Calculated properties

At the r2SCAN level, the (001) surface plane of Cr₃CAs (Cmcm) (CrAs termination above Cr) shows a workfunction of 4.31 eV. According to r2SCAN, a random substitutional alloy of Ni₀.₇₅Pd₂.₂₅B (Pnma) has a mean first-shell distance R for Ni–B pairs of 2.05 Å and a mean first-shell distance R for Pd–B pairs of 2.17 Å. At the HSE06 level, a pair made of substitutional C and a Fe interstitial in diamond cubic Si (Fd3̄m) shows a pair binding energy for C_Si⁰ + Feᵢ⁺¹ → (C_Si-Feᵢ)⁺¹ (energy released on pairing) of -0.03 eV and a pair binding energy for C_Si⁰ + Feᵢ⁰ → (C_Si-Feᵢ)⁰ (energy released on pairing) of -0.13 eV. At the HSE06 level, a pair made of a substitutional F impurity at the O site and a Si vacancy in zircon (ZrSiO₄) (remark: F_O–v_Si(+1) can rearrange into a lower defect; the host may rearrange around F_O–v_Si(+1); F_O–v_Si can rearrange into a lower defect; v_Si(0) can rearrange into a lower defect; the host may rearrange around v_Si(0); v_Si can rearrange into a lower defect) shows a pair binding energy for p-type limit, E_F = E_v (energy released on pairing) of 2.00 eV. At the r2SCAN level, the (101̄0) surface plane of Y₃Mg₃Ir₂Pd (P6̄2m) (Y termination above Ir) shows a mean of the two principal surface stresses (tension positive) of 0.4 N/m. At the r2SCAN with HSE06 band edges level, an O interstitial in β-BiNbO₄ (remark: further charges may be stable) shows an E(0/-2) - E_VBM of 1.25 eV and an E_CBM - E(0/-2) of 2.60 eV. At the r2SCAN level, the (011) surface plane of γ-Y₂Si₂O₇ (P2₁/c) (YO termination above O, from the bulk band edges) shows a conduction band minimum below the vacuum level of 0.67 eV. According to r2SCAN with HSE06 band edges, N vacancy in Sr3Co(CN)3 (P63/m) has a ZPL (e⁻ capture at q = +1) of 1.10 eV, a relaxation energy for electron capture in charge state +1 of 0.50 eV, an average phonon energy ⟨ħω⟩ for electron trapping at a defect of charge +1 of 70 meV, a HR factor S, lower limit (e⁻ capture, charge state +1) of 7.2, a classical CC-diagram barrier to nonradiative electron trapping by a defect of charge +1 of 0.18 eV and an emission peak energy for radiative electron capture in charge state +1 of 0.60 eV.